Simulation summary

[r2SCAN+rVV10] TaSeS (space group R3m): calculated density = 7.74 g/cm^3, ΔE vs. competing phases = 1 meV per atom, density of states at the Fermi level = 0.52 per eV per atom
[DFT (PBE)] Ga4Si7Se4 (space group C2): calculated density = 3.80 g/cm^3, ΔE vs. competing phases = 68 meV per atom, E_coh per atom = 3.77 eV per atom
[r2SCAN+rVV10] RbBe3O2N (space group Amm2): calculated density = 2.54 g/cm^3, ΔE vs. competing phases = 91 meV per atom, E_coh per atom = 5.24 eV per atom
[DFT (r2SCAN)] MnP (space group P213), without spin polarization: calculated density = 6.43 g/cm^3, E_coh per atom = 3.62 eV per atom [measured: MnP (Pnma): density = 5.776 g/cm³ (X-ray)]
[r2SCAN+U] K2Ti2F9 (space group P1): calculated density = 2.78 g/cm^3, ΔE vs. competing phases = 52 meV per atom
[DFT (PBEsol)] Li3PtTl (space group R3m): calculated density = 8.74 g/cm^3, density of states at the Fermi level = 0.31 per eV per atom
[DFT (r2SCAN)] Ta3GeC (space group Cmcm): calculated density = 14.35 g/cm^3, ΔE vs. competing phases = -3 meV per atom, E_coh per atom = 7.64 eV per atom, density of states at the Fermi level = 0.36 per eV per atom
[r2SCAN+rVV10] Cs2AuInCl6 (space group Fm-3m): calculated density = 4.63 g/cm^3, ΔE vs. competing phases = 93 meV per atom, E_coh per atom = 3.19 eV per atom
[DFT (r2SCAN)] LiSiBO4 (space group R3): calculated density = 2.82 g/cm^3, ΔE vs. competing phases = 28 meV per atom, E_coh per atom = 6.14 eV per atom
[r2SCAN+U+rVV10] MgMnBrCl3 (space group Cc): calculated density = 3.22 g/cm^3, ΔE vs. competing phases = 40 meV per atom
[r2SCAN+rVV10] Ti2Pt2BeSi (space group Pmc21), without spin polarization: calculated density = 10.40 g/cm^3, E_coh per atom = 6.06 eV per atom, density of states at the Fermi level = 0.633 per eV per atom
[r2SCAN+rVV10] LiGaBr3 (space group P21/m): calculated density = 3.97 g/cm^3, ΔE vs. competing phases = -19 meV per atom, E_coh per atom = 3.05 eV per atom